Calculated properties

isolated slab of 10 cation layers cleaved from bulk rutile TiO2 (P42/mnm) along the (001) plane, 2×2 supercell, 2 NH3 adsorbed on each surface per 84 Å² cell / r2SCAN on r2SCAN+rVV10 geometries (remark: not checked against measurements; these methods wrongly put other TiO2 phases below rutile) / energy relative to bulk rutile (P42/mnm) and isolated NH3 at 0 K 257.8 meV per cation